## second intermediate formed when NH$_{2}$O⁻ cleaves the Si-Si bond of SiHF$_{2}$-SiH$_{3}$ (cluster model of silicon) in water, 3 further explicit waters, etchant at 1 mol/L, associative path; at this point: adduct
B3LYP-D4/C-PCM results
r(Si–Si_leaving): 2.400 Å

## AlN(0001) with H$_{2}$O adsorbed on a quarter of the first-layer Al atoms and OH on all the others, Cl atom (bonded to B; accepting 2 H bonds from O; one of 3 alike) of intact adsorbed BCl3, adsorbate coverage of 1.00 per nm²
r2SCAN ΔSCF on r2SCAN+rVV10 geometries results
remark: its lab check passed, but had no case like this; the slab has an unscreened polarization field; the surface is metastable, as it has a lower form; the slab's own field lowers the top's lines by roughly 0.55 eV against the substrate's; a bond of the surface opens
E$_{B}$(Cl 2p3/2) (adsorbate-free surface E$_{vac}$ = 0, calibrated to one experimental line): 203.85 eV

## a-InGaZnO (In:Ga:Zn = 1:3:6), O atom (bonded to 1 In, 1 Ga and 1 Zn; 3.28 Å from the defect) at an O vacancy holding one H (charge -1; as H on metal; the missing O was bonded to 1 In, 1 Ga and 2 Zn; nearest metals Zn at 1.9 Å, Zn at 2.0 Å, Ga at 2.0 Å, In at 2.2 Å and Zn at 2.8 Å)
LAK on r2SCAN geometries results
remark: such values missed their lab check; a learned potential made the glass; it may ionize in a larger cell; metals trap two of the electrons, and in HSE06 such forms are almost never as stable as charge +1
C_Q (e²qQ/h) of ¹⁷O: 4.51 MHz

## bare m-HfO$_{2}$($\bar{1}$11) surface, C atom (bonded to 3 H and C; one of 6 alike) of intact adsorbed SiH2(NHtBu)2, adsorbate coverage of 0.76 per nm²
r2SCAN ΔSCF on r2SCAN+rVV10 geometries results
remark: not checked against measurements; at best metastable, as a reacted form is lower
core-level C 1s binding-energy shift (relative to C bonded to 3 H and C in gaseous SiH2(NHtBu)2): -0.22 eV
initial-state part of the C 1s shift (relative to C bonded to 3 H and C in gaseous SiH2(NHtBu)2): 0.76 eV
final-state (screening) part of the C 1s shift (relative to C bonded to 3 H and C in gaseous SiH2(NHtBu)2): -0.98 eV

## tetragonal GeO$_{2}$, Mn$_{Ge}$, total spin moment of 3 μB in the 0 charge state and 4 μB in the -1 charge state
r²SCAN results
remark: this method missed its lab check
acceptor ionization energy (0/-1): 2.20 eV
transition level ε(0/-1) measured down from the CBM: 0.30 eV

## the aqueous equilibrium [Sr(C6H6O7)(H2O)6] ⇌ [Sr(C6H5O7)(H2O)5]⁻ + H2O + H⁺, ligand, in any protonation state: citrate
PBE0-D3(BJ)/SMD//B3LYP-D4 with 12 explicit outer waters results
remark: the same calculation in ωB97M-V/SMD missed its lab check; the method's mean absolute error on like measurements is 2.2 log units
negative base-10 logarithm of the acid dissociation constant at 25 °C: 0.9

## amorphous In-Zn oxide (In:Zn = 1:5), O atom (bonded to 1 In and 3 Zn at 1.94 to 2.33 Å), defect-free, quenched sample 6
r²SCAN results
remark: such values missed their lab check; a learned potential made the glass
C_Q (e²qQ/h) of ¹⁷O: -2.41 MHz
quadrupolar asymmetry parameter η$_{Q}$: 0.69

## CHCHCCHCHCHO* + O* -> CHCHCCHCHCO* + OH* on Rh (100)
RPBE//rev-vdW-DF2 results
E$_{a}$ relative to separately adsorbed reactants: 1.00 eV

## gas-phase reaction Ru(cyclo[CHCHCHCHN])(EtCp) + Si(NH2)4 → Ru(cyclo[CHCHCHCHN])(NH2) + Si(NH2)3(cyclo[C(CH2CH3)CHCHCHCH]), second reactant: a molecular model of an amino group; surface modeled: silicon nitride
transition-state theory with Eckart tunneling on PBE0-D3(BJ)//ωB97X-D3(BJ) results
remark: not checked against measurements
log₁₀[k$_{∞}$(100 °C)/(cm³ molec⁻¹ s⁻¹)]: -56.8
log₁₀[k$_{∞}$(200 °C)/(cm³ molec⁻¹ s⁻¹)]: -46.4
log₁₀[k$_{∞}$(300 °C)/(cm³ molec⁻¹ s⁻¹)]: -40.5
log₁₀[k$_{∞}$(400 °C)/(cm³ molec⁻¹ s⁻¹)]: -36.8

## fluorinated β-Ga2O3(010), with 11.6 F per nm², reaction Ga* + 3 F* + 2 NH3(g) → Ga vacancy + GaF(NH2)2(g) + 2 HF(g) at a top Ga atom (originally bonded to 3 F and 2 O), 1.37 nm² cell
HSE06-D3(BJ)//r2SCAN+rVV10 results
remark: r2SCAN+rVV10 missed its lab check on which materials etch; the surface is metastable, as it has a lower form
overall energy of reaction per atom etched: 4.98 eV

## amorphous indium aluminum zinc oxide (In:Al:Zn = 3:1:2 in atomic ratio) with interstitial hydrogen, 154-atom cell, configuration 1
HSE06 (relaxed in HSE06) results
remark: a learned potential made the glass; not checked against measurements; the RPA puts such levels lower in energy
(+1/-1) CTL below the CBM (minimum-energy site for each charge, hydridic H only at -1): -0.85 eV
CTL (+1/-1) depth from the CBM, most stable site at each charge: -0.50 eV

## a shorted capacitor of polar (Pca21) Hf0.5Zr0.5O2 (001) between O-ended IrO2(100) electrodes, 8 cation planes thick, ordered alloy, rutile IrO2 strained to fit the film, abrupt single-domain model, polarization counted from cubic fluorite, with 1 O removed for each outermost cation at its top interface, polarized away from the top interface
r2SCAN+rVV10 results
remark: not checked against measurements; an electrode reconstructed
out-of-plane zero-field polarization of the structure at the film center, relative to cubic fluorite: 45.5 μC/cm2
D (mid-film): 43.2 μC/cm2
mid-film strain along the film normal, referenced to bulk with identical in-plane lattice constants: 0.3 %

## In-Ga-O in the amorphous phase (In:Ga at. ratio 1:5), O atom (bonded to 3 Ga; to 4 Ga without the defect; 3.06 Å from the defect) at an O vacancy (charge 0; the missing O was bonded to 1 In and 2 Ga; nearest metals Ga at 1.6 Å, Ga at 2.1 Å, In at 2.2 Å, Ga at 3.0 Å and Ga at 3.3 Å)
HSE06 on r2SCAN geometries results
remark: such values missed their lab check; a learned potential made the glass
C_Q (e²qQ/h) of ¹⁷O: 2.96 MHz

## ZrO$_{2}$ (polar orthorhombic, No. 29) doped with Ba and Nb on 6.25% and 12.5% of the cation sites respectively, cell and ions relaxed to zero stress, single Zr$_{26}$Nb$_{4}$Ba$_{2}$O$_{64}$ SQS cell
r2SCAN+rVV10 results
remark: not checked against measurements
a: 5.306 Å
b-axis lattice constant: 5.097 Å
cell parameter c: 5.104 Å

## luzonite Ga3AlAs4 (P-43m), P on Al's site, an ordered alloy
r2SCAN with HSE06 band edges results
remark: a charge may not be stable
acceptor ionization energy (0/-1): 1.65 eV
transition level ε(0/-1) measured down from the CBM: 0.02 eV

## the reaction SiH2I2* → SiHI2* + H* on Co/Si-terminated CoSi(100) precovered with 8.5 Cl per nm², 1.17 nm² cell
harmonic transition-state theory on RPBE//rev-vdW-DF2 results
remark: the surface itself rearranges; the layer rearranges into a higher form than its reference, and a lower one may exist
lg(k$_{rev}$/s⁻¹) at 300 °C, site-normalised, unit coverages: 7.6

## bare monoclinic ZrO2(-111), F atom (bonded to Zr of the surface) of the adsorbed product of the step WF5* → WF4* + F* (earlier: WF6 dissociates at its bond to F), coverage 0.75 per nm²
PBEsol ΔSCF on r2SCAN+rVV10 geometries results
remark: not checked against measurements; the product may have lower forms
F 1s binding energy shift relative to F bonded to W in gas-phase WF$_{6}$: -4.57 eV

## GaP (F-43m) with Si on 6.25% of the Ga sites (1.5×10²¹ cm⁻³), periodic array of neutral dopants, at the undoped r2SCAN lattice, no spin-orbit coupling
TASK on r2SCAN geometries results
remark: not checked against measurements; the sampled k-points may miss some valleys
E$_{F}$ − E$_{C}$ (undoped host with the same number of electrons in jellium): 0.330 eV

## (001)-oriented polar orthorhombic ZrO$_{2}$ (space group Pca2_1) between short-circuited titanium-terminated TiN(111) electrodes, 8 cation planes thick, rock-salt TiN strained to fit the film, abrupt single-domain model, polarization counted from cubic fluorite, with 1/2 O removed for each outermost cation at its top interface, at the bottom electrode
PBEsol with a finer k-mesh on r2SCAN+rVV10 geometries results
remark: the same calculation in r2SCAN+rVV10 missed its lab check; a band edge is near the Fermi level in r2SCAN+rVV10, so carriers may spill into the film; electrons in the film probably pin an interface's barrier; includes any change in the interface's bonding
change in the interfacial barrier E$_{C}$ − E$_{F}$ on ferroelectric switching (P away from minus toward the electrode): 0.19 eV

## monoclinic Al$_{7}$BN$_{8}$ (Cm), Ba$_{B}$, chemically ordered alloy
r²SCAN results
remark: this charge state isn't settled
local magnetic moment on the Ba atom in charge state +2, within its PAW sphere: 0.06 μB

## Ru on W sites at the (211) twin boundary in C11b WSi$_{2}$, A = 0.85 nm² per solute
RPBE results
remark: not checked against measurements
change in Griffith work of interfacial separation per solute atom (Rice-Wang, negative if embrittling), solute at the energetically preferred site on either fracture surface: -1.05 eV

## C interstitial near the amorphous HfO$_{2}$/amorphous InGaZn$_{4}$O$_{7}$ interface, 1.1 Å into the amorphous InGaZn4O7 from interface 2, bonded to 3 O at charge +4, bonded to 1 In + 2 O at charge 0
TASK results
remark: one site in one model; not converged with the cell's size; an unsure charge correction; its depth differs with its charge; the same calculation in HSE06 missed its lab check
defect effective U parameter centered on charge state +3: -2.70 eV

## gaseous V(N(CH3)2)3(CH3O)
ωB97X-D3(BJ) results
magnitude of the dipole moment: 1.27 D

## bulk ZnTe (F-43m) in which Li substitutes for 6.25% of the Zn (N_Li = 1.1×10²¹ cm⁻³), periodic doping, neutral charge state, lattice vectors held at pristine r2SCAN+rVV10 values, SOC off
r²SCAN results
remark: the same calculation in HSE06 missed its lab check
computed change in E$_{g}$ with doping (host-like valence edge to host-like conduction edge): 0.095 eV

## Si solute at the Σ5(310)[001] STGB in bcc Ta, A = 1.04 nm² per solute
RPBE results
remark: only its sign in r2SCAN was checked against measurements; the cut leaves faces that lie above the crystal's plain ones
change in Griffith work of interfacial separation per solute atom (Rice-Wang, negative if embrittling), solute at the energetically preferred site on either fracture surface: -0.63 eV

## InSb (F-43m) with Be on 3.12% of the In sites (4.5×10²⁰ cm⁻³), periodic array of neutral dopants, at the undoped r2SCAN+rVV10 lattice, no spin-orbit coupling
TASK on r2SCAN geometries results
remark: the same calculation in HSE06 missed its lab check
computed band-gap change ΔE$_{g}$ for jellium hole doping of the pure host to the same carrier concentration: 0.003 eV
upward shift of the absorption onset energy (pristine host, same hole density, uniform neutralising background): 0.410 eV
m*$_{opt}$ (undoped host + jellium, same hole concentration): 0.364 m₀
unscreened free-carrier plasma energy of the dopant-free host under p-type jellium doping to the same carrier concentration: 1.31 eV

## bromine-passivated Si(100)-2×1 surface with one bromine atom on each dimer atom, etch step (*Si)2(*SiBr)SiBr + H2O(g) → (*Si)2SiBr(OH) + *SiHBr (H2O breaking the Si-Si dimer bond), cell area 1.18 nm²
HSE06-D3(BJ)//r2SCAN+rVV10 results
remark: r2SCAN+rVV10 missed its lab check on barriers
E(TS) − E(adsorbed reactants): 1.87 eV
overall E$_{a}$ (max. rise from any state to a later state): 1.87 eV

## the gas-phase ligand exchange MoBr4 + SiH2I2 → MoBr3I + SiH2BrI
ωB97X-D3(BJ) results
entropy change from separated reactants to the triplet-path TS at 298 K and 1 bar: -177.6 J/(mol K)
zero-point vibrational energy (ZPVE) contribution to the enthalpy of activation from the isolated reactants on the triplet surface: 2.9 kJ/mol

## bare wurtzite ZnO(10-10), ordered monolayer of the sulfonic acid C6H6O3S (R-SO3H → RSO3* + H*, R = phenyl, H* on a surface anion)
BEEF-vdW on rev-vdW-DF2 geometries results
remark: this kind of calculation missed its lab check
packing density with the lowest energy per molecule among 2.39, 2.98 and 3.98: 2.98 molecules/nm²

## amorphous In-Zn oxide (In:Zn = 1:2), O atom (bonded to 1 In and 3 Zn; 3.65 Å from the defect) at interstitial H (charge -1; as a hydroxyl; nearest metals Zn at 2.5 Å, Zn at 2.5 Å, In at 2.7 Å, In at 2.9 Å and Zn at 3.0 Å)
LAK on r2SCAN geometries results
remark: such values missed their lab check; a learned potential made the glass; it may ionize in a larger cell; metals trap two of the electrons, and in HSE06 such forms are almost never as stable as charge +1; includes a lasting rearrangement of the glass; the sign means little, as η is near 1
C_Q (e²qQ/h) of ¹⁷O: 1.50 MHz

## cleavage of SiH$_{4}$* into SiH$_{3}$* and H* on NiSi(111) with Ni/Si termination and 1.9 preadsorbed Cp per nm², supercell area of 1.54 nm²
harmonic transition-state theory on optB88-vdW//rev-vdW-DF2 results
remark: the same calculation in rev-vdW-DF2 missed its lab check on clean surfaces' barriers; the surface itself rearranges; any barrier to entering the layer is left out
log10 of the reactive sticking probability at 300 °C, assuming no blocking by the layer: -1.3

## the first transition state in the aqueous cleavage of the Ge-O bond of Ge(OH)3-OGe(OH)3 (a cluster model of GeO2) by H3PO4, 2 further explicit waters, etchant at 1 mol/L, associative path; at this point: Ge-O forms
B3LYP-D4/C-PCM results
Ge(central)–O(leaving) bond length: 1.792 Å
abs(ν$_{imag}$): 65 cm-1
Ge···O distance for the bond being formed: 2.567 Å
∠(incoming group···central atom–leaving group): 79 deg